{"compound": "Ca–Hg pair (neutral atoms, isolated)", "system": "energetically most favorable electronic state identified", "method": "scalar-relativistic r2SCAN", "HOMO energy at 1.3 Å [eV]": -3.52, "HOMO energy at 1.4 Å [eV]": -3.34, "HOMO energy at 1.5 Å [eV]": -3.16, "HOMO energy at 1.6 Å [eV]": -2.98, "HOMO energy at 1.8 Å [eV]": -3.41, "HOMO energy at 2 Å [eV]": -3.18}
{"compound": "Co–Au pair (neutral atoms, isolated)", "system": "energetically most favorable electronic state identified", "method": "scalar-relativistic r2SCAN", "HOMO energy at 0.35 Å [eV]": -4.87, "HOMO energy at 0.4 Å [eV]": -5.09, "HOMO energy at 0.45 Å [eV]": -5.16, "HOMO energy at 0.5 Å [eV]": -5.18, "HOMO energy at 0.6 Å [eV]": -5.62, "HOMO energy at 0.7 Å [eV]": -5.02}
{"compound": "C–P pair (neutral atoms, isolated)", "system": "energetically most favorable electronic state identified", "method": "scalar-relativistic r2SCAN", "HOMO energy at 0.7 Å [eV]": -2.55, "HOMO energy at 0.8 Å [eV]": -2.98, "HOMO energy at 0.9 Å [eV]": -5.00, "HOMO energy at 1 Å [eV]": -6.49, "HOMO energy at 1.1 Å [eV]": -7.31, "HOMO energy at 1.2 Å [eV]": -7.79}
{"compound": "Fe–Tc pair (neutral atoms, isolated)", "system": "energetically most favorable electronic state identified", "method": "scalar-relativistic r2SCAN", "HOMO energy at 0.6 Å [eV]": -3.92, "HOMO energy at 0.7 Å [eV]": -4.15, "HOMO energy at 0.8 Å [eV]": -4.23, "HOMO energy at 0.9 Å [eV]": -3.51, "HOMO energy at 1 Å [eV]": -3.52, "HOMO energy at 1.1 Å [eV]": -3.49}
{"compound": "S–W pair (neutral atoms, isolated)", "system": "energetically most favorable electronic state identified", "method": "scalar-relativistic r2SCAN", "HOMO energy at 2 Å [eV]": -4.10}
{"compound": "Zr–Te pair (neutral atoms, isolated)", "system": "energetically most favorable electronic state identified", "method": "scalar-relativistic r2SCAN", "HOMO energy at 0.8 Å [eV]": -4.17, "HOMO energy at 0.9 Å [eV]": -4.03, "HOMO energy at 1 Å [eV]": -3.66, "HOMO energy at 1.1 Å [eV]": -3.12, "HOMO energy at 1.2 Å [eV]": -3.72, "HOMO energy at 1.3 Å [eV]": -3.13}
{"compound": "Ge–Ag pair (neutral atoms, isolated)", "system": "energetically most favorable electronic state identified", "method": "scalar-relativistic r2SCAN", "HOMO energy at 0.3 Å [eV]": -4.65, "HOMO energy at 0.35 Å [eV]": -1.70, "HOMO energy at 0.4 Å [eV]": -2.99, "HOMO energy at 0.45 Å [eV]": -6.23, "HOMO energy at 0.5 Å [eV]": -5.63, "HOMO energy at 0.6 Å [eV]": -4.87}
{"compound": "Li–I pair (neutral atoms, isolated)", "system": "energetically most favorable electronic state identified", "method": "scalar-relativistic r2SCAN", "HOMO energy at 0.8 Å [eV]": -5.25, "HOMO energy at 0.9 Å [eV]": -5.08, "HOMO energy at 1 Å [eV]": -4.96, "HOMO energy at 1.1 Å [eV]": -4.89, "HOMO energy at 1.2 Å [eV]": -4.94, "HOMO energy at 1.3 Å [eV]": -5.14}
{"compound": "an isolated pair of neutral Li and Cr atoms", "system": "lowest electronic state found", "method": "scalar-relativistic r2SCAN", "HOMO energy at 2.2 Å [eV]": -3.51}
{"compound": "Y–Hf pair (neutral atoms, isolated)", "system": "energetically most favorable electronic state identified", "method": "scalar-relativistic r2SCAN", "HOMO energy at 2.4 Å [eV]": -3.33}
{"compound": "an isolated pair of neutral Cu and Ir atoms", "system": "lowest electronic state found", "method": "scalar-relativistic r2SCAN", "HOMO energy at 0.8 Å [eV]": -4.98, "HOMO energy at 0.9 Å [eV]": -4.87, "HOMO energy at 1 Å [eV]": -4.75, "HOMO energy at 1.1 Å [eV]": -4.64, "HOMO energy at 1.2 Å [eV]": -4.55, "HOMO energy at 1.3 Å [eV]": -4.51}
{"compound": "an isolated pair of neutral V and Ge atoms", "system": "lowest electronic state found", "method": "scalar-relativistic r2SCAN", "HOMO energy at 0.6 Å [eV]": -3.91, "HOMO energy at 0.7 Å [eV]": -3.91, "HOMO energy at 0.8 Å [eV]": -4.04, "HOMO energy at 0.9 Å [eV]": -4.29, "HOMO energy at 1 Å [eV]": -3.06, "HOMO energy at 1.1 Å [eV]": -3.92}
{"compound": "Al–Se pair (neutral atoms, isolated)", "system": "energetically most favorable electronic state identified", "method": "scalar-relativistic r2SCAN", "HOMO energy at 2 Å [eV]": -6.36}
{"compound": "Ti–Ru pair (neutral atoms, isolated)", "system": "energetically most favorable electronic state identified", "method": "scalar-relativistic r2SCAN", "HOMO energy at 0.6 Å [eV]": -3.13, "HOMO energy at 0.7 Å [eV]": -3.79, "HOMO energy at 0.8 Å [eV]": -4.00, "HOMO energy at 0.9 Å [eV]": -3.87, "HOMO energy at 1 Å [eV]": -3.73, "HOMO energy at 1.1 Å [eV]": -3.65}
{"compound": "Ca–Ta pair (neutral atoms, isolated)", "system": "energetically most favorable electronic state identified", "method": "scalar-relativistic r2SCAN", "HOMO energy at 0.3 Å [eV]": -5.81, "HOMO energy at 0.35 Å [eV]": -5.60, "HOMO energy at 0.4 Å [eV]": -5.21, "HOMO energy at 0.45 Å [eV]": -5.17, "HOMO energy at 0.5 Å [eV]": -5.23, "HOMO energy at 0.6 Å [eV]": -5.46}
{"compound": "B–Sb pair (neutral atoms, isolated)", "system": "energetically most favorable electronic state identified", "method": "scalar-relativistic r2SCAN", "HOMO energy at 1.5 Å [eV]": -6.60, "HOMO energy at 1.6 Å [eV]": -6.36, "HOMO energy at 1.8 Å [eV]": -5.88, "HOMO energy at 2 Å [eV]": -5.54}